Calculated properties

- KSnFI2 (P21/m): HISS (remark: doubtful) CBM effective mass 0.55 m₀
- Rb4Li4SeSTe2 (I4mm): DFT-LDA CBM effective mass 0.25 m₀
- PbCl3 (Fm-3m, cubic): MGGAC CBM effective mass 0.26 m₀
- SrCaIn2Al2Te5Se3 (P1, triclinic): r2SCAN meta-GGA CBM effective mass 0.25 m₀
- AgZnVO4 (I-4, tetragonal): HISS CBM effective mass 1.48 m₀
- CsBeCl3 (C2/m, monoclinic): HSE12 CBM effective mass 0.42 m₀
- InSbSe (Cm, monoclinic): PBEsol+D3(BJ) CBM effective mass 0.27 m₀
- Al5P2AsSb2 (Imm2, orthorhombic): optB88-vdW CBM effective mass 0.35 m₀
- Be2CdSe3 (Fdd2, orthorhombic): GLLB-SC CBM effective mass 0.23 m₀
- In2S2Se (R-3m, rhombohedral), 2D slab, 1L nanosheet: r²SCAN+D3(BJ) CBM effective mass 0.25 m₀
- MgTa2O6 (C2/m): DFT (PBEsol) (remark: doubtful) CBM effective mass 1.47 m₀
- La4N2O3 (C2/m, monoclinic): r2SCAN meta-GGA CBM effective mass 1.02 m₀
- BaSr2CrF8 (P-1, triclinic): MS1 (remark: doubtful) CBM effective mass 1.37 m₀
- SnTeS4 (C2/m, monoclinic), 2D slab, layer count 3: DFT-LDA CBM effective mass 0.38 m₀
- Mg2Cu4SiGeS6Se2 (Cm): optB88-vdW CBM effective mass 0.24 m₀
- ordered GaSe0.5S0.5 (R3m, rhombohedral): DFT-LDA (remark: doubtful) CBM effective mass 0.34 m₀
- Sr3CaN2H2 (R-3m, rhombohedral): DFT (PBEsol) CBM effective mass 0.57 m₀
- MgLaInSiO6 (I-4): rMS-RPBEl CBM effective mass 0.43 m₀
- Cs2Na4CuAgO4 (Cmmm): rSCAN CBM effective mass 0.53 m₀
- Sr5Nb4O15 (P-3m1, trigonal): DFT (PBEsol) CBM effective mass 0.77 m₀
- ThOHCl (R-3m, rhombohedral), 2D slab, 1L nanosheet: rVV10 CBM effective mass 3.20 m₀
- Zn2AgF5 (Cmcm, orthorhombic): DFT-LDA CBM effective mass 0.43 m₀
- ordered Sb2S1.5Se1.5 (Pmc21, orthorhombic), 2D slab, layer count 2: r²SCAN+D3(BJ) CBM effective mass 0.23 m₀
- RbVCl6 (C2/m, monoclinic): HSE06 hybrid DFT (remark: doubtful) CBM effective mass 2.17 m₀
- RbKPtTe2 (Imm2, orthorhombic): HSE06 hybrid DFT CBM effective mass 0.40 m₀
- CdZnSi2As4 (I-4, tetragonal): HSE06 hybrid DFT CBM effective mass 0.10 m₀
- KBiSeTe (R3m, rhombohedral): r2SCAN meta-GGA CBM effective mass 0.18 m₀
- HfZr2S3Se3 (R3, rhombohedral), 2D slab, 1L nanosheet: HISS+SOC CBM effective mass 0.43 m₀
- BaSnNb2O8 (C2/m, monoclinic): r²SCAN+rVV10 (remark: doubtful) CBM effective mass 2.10 m₀
- ordered In0.5Ga0.5S (P63mc, hexagonal): r²SCAN+D4 CBM effective mass 0.20 m₀
- PbBi2S4 (R-3m): r²SCAN+rVV10 CBM effective mass 0.24 m₀
- Rb2Be8AsP5 (P2/m, monoclinic): r2SCAN meta-GGA CBM effective mass 0.32 m₀